Simulation summary

crystal & space group & theory & result \\
\hline
Cs2NaAuF6 & I4/mmm & r2SCAN & calculated minimum direct band gap 1.81 eV; calculated band gap including spin-orbit coupling 1.81 eV \\
monoclinic Al$_2$Ca$_4$Si$_2$O$_{11}$ & C2, #5 & r2SCAN & calculated minimum direct band gap 5.58 eV \\